Computed values

Formula  Symmetry  Case  Functional  Remark  E_rel (reference: R3m ordering, 25% unlike pairs) [meV/atom]
In5Al3P8  R3m  R3m order with 12% unlike pairs  DFT (PBEsol)  -  1.315
ordered CdS0.5Se0.5  #160  R3m configuration, 50% heteroatomic pairs  SevenNet-l3i5 (machine-learned potential)  -  -0.283
ordered GaP0.5As0.5  #160  R3m configuration, 12% heteroatomic pairs  PBEsol+D3(BJ)  doubtful: it includes the strain energy of another functional's geometry  0.019
ordered Ga0.5Al0.5P  #160  R3m configuration, 12% heteroatomic pairs  DFT (PBE)  -  -0.557
GaAl2B2N5  R3m  R3m order with 0% unlike pairs  DFT (PBEsol)  -  -9.679